We ran rev-vdW-DF2 on SiH2Cl2 on Si-terminated C54 TiSi2(111) with preadsorbed C6H6 (1.7 nm⁻²) (1.82 nm² cell) (remark: it may split as it lands) and found that its shortest interfacial Si–Ti bond, adsorbate Si to surface Ti is 2.64 Å, its nearest-neighbour distance from adsorbate Si to surface Si is 2.73 Å, its shortest interfacial H–Ti bond, adsorbate H to surface Ti is 1.82 Å, its shortest interfacial H–Si bond, adsorbate H to surface Si is 1.83 Å, its max. Cl-Si bond length (adsorbate) is 2.15 Å and its max. Si-H bond length (adsorbate) is 1.83 Å. We ran rev-vdW-DF2 on SiH3SiH2 on the Si/Ti-terminated (0001) surface of Ti5Si3 (remark: the program warned about an electronic state) and found that its shortest interfacial Si–Ti bond, adsorbate Si to surface Ti is 2.53 Å, its shortest interfacial H–Ti bond, adsorbate H to surface Ti is 2.02 Å, its max. Si-H bond length (adsorbate) is 1.57 Å and its Si–Si bond length in the adsorbate is 2.30 Å. When SiH2(NHtBu)2 adsorbed on bare Ti(0001) (coverage 0.64 per nm², intact) is calculated with rev-vdW-DF2 (remark: at best metastable, as a reacted form is lower in r2SCAN+rVV10), the closest bonding distance of adsorbate Si to surface Ti is 2.52 Å.